DFT results

[HSE06] H interstitial in amorphous In-Ga-Zn-O (In:Ga:Zn = 1:1:2), mean over 6 sampled sites with 2 Zn nearby (remark: a learned potential made the glass; not checked against measurements; in r2SCAN it would probably ionise first at some sites): lowest barrier for a single H hop between metal atoms, charge state -1 = 0.86 eV
[r2SCAN] a-InZnO (In:Zn = 1:2), Zn atom (neighbours O at 1.95, 1.99 and 2.07 Å; H at 1.62 Å; nearest metal Zn at 2.95 Å; 1.62 Å from the defect) at an O vacancy holding two H (charge 0; as two H on metals; the missing O was bonded to 2 In and 2 Zn; nearest metals Zn at 1.9 Å, In at 2.4 Å, Zn at 2.6 Å, In at 2.8 Å and Zn at 3.0 Å) (remark: such values missed their lab check; a learned potential made the glass): ⁶⁷Zn C_Q = 18.4 MHz, quadrupolar asymmetry parameter ηQ = 0.68
[rev-vdW-DF2] SiH2CH3 adsorbed on the Si-terminated C54-TiSi2(111) surface precovered with 8.8 Si atoms/nm², in-plane cell area 1.36 nm²: minimum Si-Si bond length between adsorbate and surface = 2.35 Å, C–H bond length in the adsorbate = 1.10 Å, C–Si bond length in the adsorbate = 1.88 Å, Si–H bond length in the adsorbate = 1.50 Å
[ωB97M-V/C-PCM//B3LYP-D4] aqueous-phase rupture of the Sn–O linkage in Sn(OH)3-OSn(OH)3, a cluster mimicking SnO2, by a pair of HF molecules, with 3 extra waters treated explicitly, 1 mol L⁻¹ preassembled etchant, metal first coordinates the incoming group (remark: this method missed its lab check; includes the metal's uptake of water; the metal may hold too few waters; forms with a further bridge, which can be much lower, were left out): G_rel of the second TS (H transfer and Sn–F bond formation, 25 °C, zero at the isolated reactants) = -115.1 kJ/mol
[BEEF-vdW on rev-vdW-DF2 geometries] clean Ag(111), ordered monolayer of the carboxylic acid C13H10O2 (R-COOH → RCOO* + ½ H2, R = biphenyl-4-yl), molecules packed at 3.97 per nm², 2 to a cell (remark: not checked against measurements): average reaction energy per adsorbate (uncoated surface and gas as reference, negative = favourable) = -0.57 eV, work function Φ of the uncoated substrate = 4.64 eV
[ωB97M-V/C-PCM//B3LYP-D4] H3PO4-mediated Ta–O bond scission in the Ta2O5 model cluster TaO(OH)2-OTaO(OH)2 in water, no added explicit waters, c(etchant) = 1 mol dm⁻³, path starting with coordination of the new group to the metal (remark: this method missed its lab check; the change with temperature is unreliable; the metal has fewer neighbors than in many solids, so may react far more easily than its film; the metal may hold too few waters; ωB97M-V's barriers on metals are below measured ones; forms with a further bridge, which can be much lower, were left out): log₁₀(k_TST/s⁻¹) per bond (80 °C, [etchant] = 1 M) = -0.3, log₁₀(k_TST/s⁻¹) per bond (160 °C, [etchant] = 1 M) = 2.0
[r2SCAN] a-InGaO (In:Ga = 1:2), O atom (bonded to 2 In and 2 Ga; to 1 In and 2 Ga without the defect; 2.58 Å from the defect) at an O vacancy holding one H (charge +1; as H on metal; the missing O was bonded to 1 In and 3 Ga; nearest metals Ga at 1.9 Å, Ga at 1.9 Å, Ga at 2.2 Å, In at 2.3 Å and Ga at 3.4 Å) (remark: such values missed their lab check; a learned potential made the glass): ¹⁷O NMR quadrupolar coupling parameter C_Q = -1.24 MHz, quadrupolar asymmetry parameter ηQ = 0.62
[r²SCAN+rVV10] amorphous Si3N4 with 4.3 F and 4.3 NH per nm², C atom (bonded to 3 H and C) of intact adsorbed EtOH, coverage 0.86 per nm² (remark: one small patch, and a learned potential made the glass; the surface is metastable, as it has a lower form): r(C-H) = 1.09 Å, bond length d(C-C) = 1.51 Å, vertical distance above the highest heavy atom of the adsorbate-free surface = 1.5 Å